crystal & method & remark & doublet–quartet energy difference E(doublet) − E(quartet) [kJ/mol] \\
\hline
gaseous Ir(OH)3F3 & PBE0-D3(BJ)//ωB97X-D3(BJ) & strong spin-orbit coupling is left out & 38.6 \\